Relaxed structures from a DFT study of a Si dangling bond (backed by two Si and one O) near the interface of HfSiO4 on Si(001)

They can include metastable forms and reference structures, such as a clean host or a free molecule. Learned potentials proposed many of the starting structures, and made any amorphous part.

A reaction's end (ClH5Hf19O89Si123), relaxed in HSE06:
237
Lattice="10.8885 0 0 0 10.8885 0 -1.2979 0.0441 32.6726" pbc="T T T"
O 3.628 6.861 0.111
O 9.349 1.504 0.174
O 1.368 3.983 0.345
Si 4.849 5.805 0.436
Si 5.65 10.276 0.458
Si 8.176 2.554 0.645
Si 0.329 5.283 0.588
Si 10.425 0.396 0.72
Si 2.571 7.972 0.723
Si 7.474 8.704 0.659
Si 2.398 2.977 1.17
Si 6.535 1.284 1.768
Si 9.383 4.213 1.797
Si 6.492 6.904 1.801
Si 3.875 9.563 1.873
Si 9.235 9.632 1.917
Si 3.966 4.318 2.116
Si 1.169 6.815 2.14
Si 1.057 1.415 2.18
Si 7.93 5.533 3.122
Si 5.284 2.727 3.218
Si 2.527 0.008 3.3
Si 7.896 0.085 3.306
Si 5.158 8.182 3.294
Si 10.594 8.239 3.273
Si 10.602 2.887 3.377
Si 2.544 5.543 3.517
Si 3.864 1.426 4.617
Si 6.633 4.129 4.559
Si 9.23 6.862 4.598
Si 1.126 9.562 4.635
Si 6.539 9.571 4.631
Si 9.25 1.46 4.667
Si 1.12 4.149 4.747
Si 3.884 6.918 4.79
Si -0.236 0.071 5.963
Si 5.192 0.054 5.991
Si 2.49 2.744 6.019
Si 7.923 2.81 6.02
Si 5.266 5.467 5.985
Si 10.606 5.533 6.004
Si 7.895 8.209 5.988
Si 2.463 8.255 6.064
Si 6.554 1.422 7.338
Si 3.865 4.128 7.331
Si 9.286 9.583 7.309
Si 1.116 1.393 7.372
Si 9.284 4.155 7.383
Si 6.574 6.838 7.381
Si 1.09 6.869 7.362
Si 3.833 9.613 7.395
Si 7.918 0.041 8.666
Si -0.245 2.77 8.718
Si 5.204 2.774 8.697
Si 2.477 5.49 8.666
Si -0.263 8.233 8.696
Si 5.188 8.207 8.72
Si 2.466 0.057 8.757
Si 7.925 5.491 8.755
Si 9.249 1.394 10.045
Si 1.144 4.136 10.047
Si 3.858 1.432 10.063
Si 6.542 4.116 10.088
Si 3.803 6.84 10.061
Si 9.288 6.879 10.073
Si 1.095 9.552 10.08
Si 6.578 9.573 10.055
Si -0.292 0.024 11.392
Si 5.215 0.055 11.396
Si 7.877 2.716 11.432
Si 2.524 2.803 11.409
Si -0.222 5.507 11.383
Si 5.165 5.488 11.42
Si 2.448 8.183 11.444
Si 7.915 8.209 11.439
Si 1.131 1.393 12.638
Si 9.276 4.131 12.665
Si 3.861 9.573 12.723
Si 3.859 4.138 12.842
Si 1.097 6.817 12.832
Si 6.52 6.844 12.77
Si 9.257 9.574 12.811
Si 6.514 1.369 12.855
Si -0.208 2.766 13.927
Si 2.467 0.051 14.003
Si 7.873 5.407 14.037
Si 5.191 8.254 14.139
Si 5.176 2.754 14.246
Si 2.489 5.483 14.209
Si -0.299 8.181 14.162
Si 7.867 10.871 14.214
Si 9.336 1.457 15.285
Si 1.077 4.038 15.416
Si 9.107 6.826 15.419
Si 1.176 9.567 15.388
Si 3.69 1.384 15.506
Si 3.879 6.879 15.538
Si 6.63 4.079 15.57
Si 6.542 9.495 15.681
Si -0.11 0.193 16.581
Si -0.486 5.3 16.565
Si 5.646 5.881 16.694
Si 8.377 2.965 16.791
Si 2.753 8.524 16.812
Si 4.91 10.779 16.817
Si 2.027 2.438 16.882
Si 7.343 7.542 16.87
O 9.377 4.202 17.229
O 0.917 1.264 17.346
O 3.862 9.631 17.505
O 0.327 6.185 17.648
H 10.001 10.33 17.594
O 5.364 0.793 18.109
O 8.22 2.042 18.092
H 5.269 5.526 18.083
O 2.085 8.199 18.266
O 2.375 2.961 18.369
O 7.645 7.52 18.479
Hf 0.587 7.155 19.292
O 3.15 0.618 19.608
Si 4.78 0.973 19.599
O -0.331 0.423 19.819
O 9.909 8.537 19.752
Hf 3.195 9.393 19.896
Hf 8.825 1.696 19.956
Hf 1.517 2.072 19.977
O 9.819 5.858 19.988
O -0.117 3.228 20.138
O 4.15 7.708 20.063
O 5.08 2.426 20.205
O 4.325 5.027 20.224
O 7.487 0.367 20.297
O 1.945 6.232 20.294
Hf 8.244 7.258 20.346
O 1.261 9.193 20.313
O 8.331 3.616 20.439
Si -0.238 9.817 20.487
O 5.186 10.512 20.469
Si 9.72 4.364 20.705
Si 3.51 6.351 20.71
Si 4.235 3.601 20.976
O 2.7 3.148 21.084
O 7.573 8.95 21.248
Si 6.609 10.328 21.433
O 7.051 6.188 21.637
O 1.372 0.908 21.875
O 3.149 9.72 22.048
O -0.632 9.866 22.044
O 9.325 1.612 22.097
O 9.969 4.708 22.275
O 3.603 6.557 22.287
O 9.285 7.325 22.322
O 4.901 3.854 22.464
O 5.719 9.204 22.598
Si 2.642 0.252 22.709
O 6.907 0.524 22.65
O 3.805 1.312 22.896
Si 8.018 1.617 23.117
Si 9.656 6.006 23.201
Hf 7.323 7.948 23.16
Hf -0.198 0.343 23.304
O 7.37 3.075 23.343
Hf 6.566 4.981 23.304
Hf 4.119 8.149 23.334
O 5.722 6.91 23.87
O 8.245 5.863 24.028
O 2.067 7.946 24.024
O 1.833 10.866 24.099
Hf 4.488 2.684 24.151
O 0.029 6.155 24.17
O 8.898 0.914 24.333
O 7.838 9.048 24.639
Si 1.334 6.766 24.875
O -0.239 9.947 24.922
O 5.654 1.38 24.968
O 5.583 4.344 25.123
O 2.423 5.606 25.195
O 3.932 9.143 25.183
O 2.96 3.065 25.323
Hf 1.706 9.38 25.734
Hf 8.858 10.205 25.784
Si 2.488 4.341 26.208
O 0.964 7.615 26.2
Si 5.915 1.092 26.504
Si 4.487 9.289 26.702
O 7.4 0.525 26.818
O 9.77 1.068 26.914
O 1.064 4.239 26.951
O 4.969 10.79 26.97
O 5.612 8.208 27.121
Hf 5.682 4.42 27.159
O 5.847 2.48 27.311
O 1.036 10.445 27.288
O 3.596 4.551 27.41
O 8.943 9.062 27.403
O 3.126 9.136 27.544
O 7.543 4.953 27.626
Si 0.121 0.695 27.827
O 1.101 1.93 28.281
O 9.399 3.261 28.529
Hf 8.299 1.079 28.579
O 5.092 6.131 28.638
Si 5.713 7.635 28.661
Hf 0.504 4.016 28.798
Si 8.588 4.676 28.815
Si 8.398 8.847 28.896
O 3.595 0.791 29.007
O -0.949 5.618 29.031
O 7.296 7.657 29.051
O -0.721 0.36 29.213
Si 2.314 1.616 29.418
O 7.765 10.246 29.39
O 5.278 3.783 29.552
O 4.811 8.531 29.631
O 2.445 3.219 29.728
Hf 3.647 4.957 29.692
O 1.573 5.625 29.67
Hf 3.257 9.759 29.697
O 7.249 2.051 29.88
O -1.17 8.481 29.851
O 1.531 8.653 29.935
O 7.748 4.556 30.21
O 1.598 0.442 30.331
Si 6.594 3.407 30.418
Hf 0.166 6.965 30.377
H -1.081 2.811 30.683
O -0.154 3.062 30.708
Hf 0.103 10.03 30.691
H -0.005 3.468 31.603
O 3.913 5.328 31.604
O 3.836 10.25 31.596
O -0.852 6.002 31.785
O 6.226 3.278 31.982
H 6.622 8.337 31.974
O 0.373 8.416 32.08
O -0.941 10.844 32.099
Cl 2.38 2.018 32.549

A reaction's end (ClH5Hf19O89Si123), relaxed in HSE06:
237
Lattice="10.8885 0 0 0 10.8885 0 -1.2979 0.0441 32.6726" pbc="T T T"
O 3.557 6.797 0.095
O 9.303 1.452 0.18
Si 4.785 5.75 0.447
Si 5.673 10.182 0.502
Si 0.049 5.476 0.621
Si 10.37 0.328 0.708
Si 8.162 2.518 0.672
Si 2.05 2.987 0.683
O 0.991 4.181 0.684
Si 2.55 7.942 0.748
Si 7.453 8.594 0.69
Si 6.531 1.21 1.785
Si 3.795 4.085 1.836
Si 9.244 4.234 1.845
Si 6.409 6.844 1.829
Si 3.854 9.525 1.881
Si 9.186 9.582 1.923
Si 1.038 1.396 2.055
Si 1.074 6.875 2.156
Si 5.179 2.667 3.124
Si 7.805 5.492 3.18
Si 2.471 10.889 3.248
Si 7.87 0.033 3.327
Si 10.572 2.857 3.305
Si 2.472 5.417 3.342
Si 5.108 8.14 3.31
Si 10.535 8.257 3.325
Si 6.497 4.071 4.539
Si 3.808 1.391 4.583
Si 9.231 1.44 4.635
Si 9.164 6.833 4.6
Si 6.495 9.529 4.639
Si 1.078 9.578 4.635
Si 1.072 4.111 4.689
Si 3.787 6.803 4.692
Si 5.137 0.024 5.969
Si 10.608 0.068 5.971
Si 2.438 2.719 5.985
Si 7.855 2.77 5.969
Si 5.176 5.428 5.969
Si 10.56 5.493 5.968
Si 2.41 8.192 5.997
Si 7.846 8.177 6
Si 6.505 1.39 7.315
Si 3.797 4.095 7.324
Si 9.221 4.12 7.341
Si 1.035 6.84 7.33
Si 3.779 9.557 7.348
Si 9.24 9.563 7.302
Si 1.074 1.383 7.365
Si 6.507 6.8 7.361
Si 2.425 0.019 8.723
Si 7.87 0.02 8.655
Si 5.159 2.748 8.677
Si -0.3 2.755 8.698
Si 2.42 5.47 8.651
Si 7.875 5.46 8.726
Si -0.305 8.208 8.677
Si 5.138 8.181 8.701
Si 3.815 1.399 10.038
Si 9.204 1.376 10.031
Si 1.088 4.121 10.034
Si 3.755 6.818 10.046
Si 9.239 6.854 10.049
Si 6.53 9.549 10.039
Si 6.498 4.092 10.07
Si 1.053 9.53 10.062
Si 5.175 0.038 11.384
Si 7.838 2.702 11.421
Si 2.482 2.782 11.383
Si -0.268 5.494 11.373
Si 5.128 5.472 11.403
Si 2.408 8.168 11.431
Si 7.875 8.191 11.422
Si -0.329 10.897 11.375
Si 1.093 1.38 12.626
Si 9.235 4.118 12.658
Si 3.822 9.558 12.713
Si 6.477 1.355 12.843
Si 3.82 4.122 12.823
Si 1.058 6.806 12.821
Si 6.483 6.83 12.758
Si 9.221 9.56 12.795
Si -0.24 2.759 13.918
Si 2.434 0.043 13.994
Si 7.842 5.401 14.034
Si 5.161 8.246 14.129
Si 5.145 2.748 14.233
Si 2.46 5.476 14.195
Si -0.331 8.175 14.154
Si 7.836 10.862 14.202
Si 9.304 1.45 15.278
Si 1.048 4.037 15.406
Si 9.078 6.823 15.416
Si 1.145 9.562 15.383
Si 3.661 1.381 15.495
Si 3.853 6.874 15.532
Si 6.598 4.074 15.566
Si 6.511 9.49 15.673
Si -0.138 0.192 16.576
Si -0.507 5.304 16.564
Si 5.621 5.88 16.694
Si 8.354 2.966 16.784
Si 2.733 8.529 16.805
Si 4.889 10.787 16.812
Si 2.001 2.439 16.87
Si 7.319 7.544 16.874
O 9.354 4.204 17.222
O 0.893 1.266 17.33
O 3.838 9.642 17.51
H 9.979 10.339 17.602
O 0.306 6.182 17.657
O 5.35 0.806 18.102
O 8.21 2.052 18.095
H 5.238 5.523 18.082
O 2.074 8.204 18.266
O 2.354 2.963 18.357
O 7.635 7.539 18.483
Hf 0.586 7.162 19.292
O 3.154 0.641 19.619
Si 4.785 0.994 19.599
O -0.315 0.447 19.829
O 9.921 8.56 19.759
Hf 3.198 9.413 19.879
Hf 8.836 1.722 19.95
Hf 1.521 2.097 19.983
O 9.814 5.883 20
O -0.114 3.256 20.148
O 4.151 7.729 20.067
O 5.088 2.445 20.214
O 4.337 5.046 20.242
O 7.502 0.393 20.301
O 1.95 6.249 20.302
Hf 8.247 7.295 20.347
O 1.274 9.215 20.322
O 8.332 3.636 20.445
Si -0.223 9.839 20.495
O 5.201 10.537 20.469
Si 9.719 4.388 20.713
Si 3.516 6.371 20.717
Si 4.246 3.618 20.993
O 2.71 3.167 21.087
O 7.594 8.986 21.262
Si 6.622 10.362 21.437
O 7.06 6.228 21.642
O 1.39 0.943 21.889
O 3.171 9.755 22.048
O 9.338 1.643 22.102
O -0.613 9.896 22.054
O 9.963 4.735 22.285
O 3.622 6.582 22.294
O 9.295 7.361 22.334
O 4.911 3.872 22.484
O 5.74 9.243 22.605
Si 2.664 0.283 22.715
O 6.924 0.56 22.653
O 3.826 1.34 22.94
Si 8.029 1.66 23.118
Si 9.661 6.038 23.206
Hf 7.351 8.002 23.186
Hf -0.182 0.381 23.307
O 7.365 3.111 23.341
Hf 6.574 5.03 23.294
Hf 4.136 8.185 23.324
O 5.744 6.956 23.876
O 8.253 5.903 24.039
O 2.086 7.971 24.022
O 1.846 10.88 24.096
Hf 4.568 2.69 24.186
O 0.039 6.182 24.17
O 8.913 0.986 24.349
O 7.857 9.121 24.662
Si 1.341 6.799 24.874
O -0.235 10.012 24.948
O 5.729 1.37 25.005
O 5.648 4.385 25.137
O 2.42 5.632 25.202
O 3.958 9.176 25.181
O 3.033 3.108 25.353
Hf 1.737 9.41 25.72
Hf 8.865 10.307 25.8
Si 2.548 4.384 26.223
O 0.969 7.656 26.193
Si 5.931 1.123 26.564
Si 4.528 9.286 26.698
O 7.446 0.662 26.928
O -1.053 1.139 26.967
O 1.126 4.256 27
O 5.037 10.771 27.003
O 5.68 8.219 27.089
Hf 5.766 4.442 27.166
O 1.168 10.552 27.24
O 5.672 2.516 27.312
O 3.652 4.657 27.411
O 8.999 9.167 27.416
O 3.183 9.097 27.554
O 7.682 4.738 27.683
Si 0.203 0.726 27.838
O 1.152 1.947 28.39
O 5.238 6.137 28.601
Si 5.823 7.652 28.622
Hf 8.41 1.095 28.687
O 9.578 3.192 28.837
Hf 0.63 4.03 28.835
Si 8.69 4.599 28.938
Si 8.491 8.886 28.911
O 3.596 0.745 29.034
O 7.401 7.68 29.005
O -0.873 5.586 29.078
O -0.599 0.293 29.211
Si 2.398 1.649 29.507
O 7.856 10.257 29.476
O 5.301 3.841 29.6
Hf 3.713 5.048 29.64
O 4.905 8.499 29.623
O 2.533 3.289 29.661
O 1.635 5.666 29.706
Hf 3.354 9.717 29.716
O 7.209 2.088 29.816
O -1.074 8.483 29.835
O 1.615 8.718 29.958
O 7.778 4.586 30.277
Si 6.624 3.437 30.444
Hf 0.174 6.96 30.444
O 1.63 0.595 30.536
Hf 0.18 10.04 30.734
H 1.015 1.82 31.497
O 3.918 5.281 31.61
O 3.869 10.179 31.624
O 0.711 2.71 31.737
O -0.976 6.099 31.785
Cl 3.66 2.143 32.021
O 6.284 3.302 32.005
H 3.853 3.431 31.966
H 6.592 8.236 31.998
O 0.396 8.41 32.08
O -0.997 10.774 32.077

A reaction's end (ClH3Hf19O88Si123), relaxed in HSE06:
234
Lattice="10.8885 0 0 0 10.8885 0 -1.2979 0.0441 32.6726" pbc="T T T"
O 3.606 6.846 0.09
O 9.279 1.439 0.156
O 1.292 3.909 0.153
Si 4.823 5.793 0.446
Si 0.304 5.201 0.489
Si 5.631 10.253 0.454
Si 8.132 2.505 0.643
Si 7.446 8.676 0.647
Si 10.39 0.368 0.697
Si 2.545 7.942 0.724
Si 2.318 2.968 1.015
Si 6.496 1.252 1.773
Si 9.357 4.181 1.752
Si 6.466 6.886 1.801
Si 3.849 9.54 1.862
Si 9.212 9.598 1.897
Si 1.037 1.411 2.121
Si 3.883 4.273 2.054
Si 1.122 6.744 2.083
Si 7.91 5.503 3.095
Si 5.225 2.71 3.184
Si 10.572 8.193 3.235
Si 7.876 0.056 3.291
Si 10.583 2.869 3.338
Si 5.135 8.168 3.288
Si 2.494 10.891 3.264
Si 2.51 5.517 3.483
Si 6.592 4.108 4.523
Si 3.828 1.408 4.597
Si 9.23 1.444 4.636
Si 9.203 6.837 4.575
Si 1.097 9.539 4.593
Si 6.516 9.554 4.622
Si 1.091 4.13 4.722
Si 3.849 6.893 4.761
Si 10.628 0.05 5.933
Si 5.164 0.043 5.971
Si 2.459 2.729 6
Si 7.892 2.793 5.984
Si 5.238 5.451 5.96
Si 10.58 5.515 5.983
Si 2.435 8.241 6.033
Si 7.873 8.188 5.97
Si 1.087 1.375 7.35
Si 6.528 1.412 7.315
Si 3.837 4.115 7.31
Si 1.063 6.858 7.339
Si 9.261 9.569 7.287
Si 9.251 4.138 7.357
Si 6.546 6.822 7.361
Si 3.805 9.598 7.371
Si 7.894 0.032 8.644
Si 2.453 5.483 8.645
Si 2.441 0.045 8.736
Si -0.273 2.757 8.694
Si 5.18 2.766 8.677
Si 7.9 5.478 8.735
Si -0.286 8.223 8.677
Si 5.163 8.197 8.699
Si 3.833 1.424 10.044
Si 9.223 1.386 10.027
Si 1.117 4.128 10.024
Si 3.779 6.833 10.044
Si 6.553 9.565 10.035
Si 6.517 4.109 10.072
Si 9.263 6.87 10.053
Si 1.071 9.545 10.064
Si -0.314 0.021 11.377
Si 5.192 0.051 11.379
Si 7.855 2.712 11.417
Si 2.5 2.8 11.39
Si -0.244 5.502 11.365
Si 5.144 5.485 11.405
Si 2.426 8.18 11.429
Si 7.893 8.205 11.422
Si 1.108 1.393 12.624
Si 9.253 4.129 12.651
Si 3.838 9.571 12.709
Si 6.492 1.367 12.841
Si 3.836 4.138 12.826
Si 1.075 6.815 12.817
Si 6.498 6.845 12.758
Si 9.235 9.572 12.797
Si -0.228 2.769 13.915
Si 2.448 0.054 13.99
Si 7.856 5.41 14.027
Si -0.319 8.182 14.149
Si 5.172 8.258 14.128
Si 5.157 2.757 14.231
Si 2.471 5.487 14.197
Si 7.846 10.872 14.201
Si 9.315 1.46 15.274
Si 1.057 4.046 15.404
Si 9.087 6.832 15.412
Si 1.157 9.57 15.376
Si 3.67 1.391 15.493
Si 3.862 6.885 15.531
Si 6.611 4.084 15.558
Si 6.52 9.501 15.674
Si -0.129 0.198 16.57
Si -0.502 5.31 16.56
Si 5.63 5.886 16.688
Si 8.36 2.973 16.779
Si 2.737 8.536 16.805
Si 4.892 10.794 16.811
Si 2.007 2.446 16.869
Si 7.325 7.551 16.869
O 9.361 4.209 17.219
O 0.901 1.27 17.328
O 3.842 9.648 17.506
H 9.988 10.34 17.591
O 0.307 6.191 17.652
O 5.344 0.816 18.102
O 8.206 2.055 18.086
H 5.249 5.527 18.076
O 2.07 8.213 18.262
O 2.352 2.974 18.356
O 7.632 7.539 18.479
Hf 0.575 7.172 19.288
O 3.14 0.646 19.61
Si 4.77 1 19.596
O -0.337 0.449 19.82
O 9.904 8.561 19.756
Hf 8.817 1.723 19.946
Hf 3.184 9.42 19.881
Hf 1.509 2.103 19.977
O 9.805 5.885 19.994
O -0.129 3.257 20.141
O 4.137 7.735 20.07
O 5.073 2.45 20.211
O 4.322 5.052 20.234
O 7.482 0.393 20.292
O 1.936 6.255 20.296
Hf 8.234 7.29 20.347
O 1.256 9.22 20.313
O 8.316 3.64 20.432
Si -0.242 9.843 20.488
O 5.181 10.538 20.462
Si 9.704 4.389 20.705
Si 3.501 6.374 20.714
Si 4.232 3.625 20.988
O 2.694 3.176 21.081
O 7.575 8.984 21.253
Si 6.603 10.359 21.427
O 7.043 6.226 21.645
O 1.367 0.948 21.878
O 3.147 9.761 22.044
O -0.635 9.9 22.046
O 9.31 1.649 22.097
O 9.942 4.731 22.278
O 3.599 6.581 22.291
O 9.278 7.358 22.332
O 4.894 3.88 22.478
O 6.898 0.557 22.643
O 5.717 9.238 22.593
Si 2.639 0.29 22.709
O 3.803 1.347 22.919
Si 8.001 1.657 23.113
Si 9.644 6.033 23.203
Hf 7.325 7.996 23.174
Hf -0.208 0.384 23.302
O 7.327 3.102 23.35
Hf 6.549 5.032 23.311
Hf 4.111 8.187 23.317
O 5.72 6.954 23.872
O 8.238 5.897 24.038
O 2.054 7.985 24.004
O 1.821 10.893 24.092
Hf 4.549 2.688 24.173
O 0.029 6.171 24.16
O 8.885 0.977 24.339
O 7.826 9.114 24.651
Si 1.327 6.804 24.858
O -0.263 10.009 24.935
O 5.671 1.336 24.992
O 5.611 4.38 25.149
O 2.432 5.658 25.187
O 3.928 9.172 25.17
O 2.996 3.113 25.31
Hf 1.704 9.415 25.715
Hf 8.835 10.294 25.79
Si 2.52 4.388 26.185
O 0.945 7.654 26.18
Si 5.89 1.098 26.548
Si 4.484 9.269 26.692
O 7.408 0.64 26.899
O 9.78 1.143 26.945
O 1.062 4.274 26.901
O 5.017 10.74 27.013
O 5.597 8.164 27.084
Hf 5.698 4.421 27.193
O 1.095 10.538 27.24
O 5.645 2.492 27.293
O 3.584 4.602 27.421
O 8.939 9.15 27.407
O 3.118 9.131 27.528
O 7.611 4.728 27.72
Si 0.146 0.735 27.821
O 1.111 1.976 28.308
Si 5.737 7.646 28.638
Hf 8.351 1.08 28.664
Hf 0.581 4.064 28.736
O 5.144 6.131 28.653
O 9.547 3.201 28.844
Si 8.424 8.871 28.901
O 3.602 0.836 29.017
Si 8.635 4.593 28.961
O -0.931 5.596 29.044
O 7.322 7.676 29.008
O -0.662 0.322 29.198
Si 2.322 1.646 29.449
O 7.804 10.249 29.464
O 5.248 3.799 29.565
O 1.599 5.664 29.635
O 4.834 8.554 29.595
Hf 3.661 5.006 29.706
Hf 3.279 9.783 29.684
O 7.167 2.068 29.806
O 2.386 3.261 29.777
O -1.135 8.476 29.824
O 1.566 8.68 29.936
O 1.602 0.474 30.346
O 7.724 4.549 30.308
Si 6.554 3.4 30.438
Hf 0.175 6.976 30.381
Hf 0.132 10.032 30.7
O 3.923 5.348 31.608
O 3.839 10.243 31.58
O -0.892 6.027 31.738
O 6.153 3.212 31.983
H 6.584 8.306 31.959
O 0.369 8.405 32.067
O -0.963 10.83 32.076
Cl 2.416 2.003 32.519
